First-principles data

NbTcO4 (space group P2_1) was studied in r2SCAN, where its magnetic moment per atom equals 0.00 Bohr magnetons per atom.